Computed values

r²SCAN run on tetragonal pentamolybdenum trisilicide, (211) slab finished: γ_surf = 2.5 J m⁻²
RPBE run on Y2PdZn16 [R3m], (0001) surface finished: E_ads(C) from RPBE = 2.30 eV